crystal, system, theory, remark, "FS segregation energy with the solute in its most stable site on either fracture surface, interstitial site in bulk W as zero (negative = bound) [eV]"
carbon solute at the Σ3[1-10](112) symmetrical tilt grain boundary in body-centered cubic tungsten, one solute atom per 0.74 nm², r²SCAN, not checked against measurements, -2.08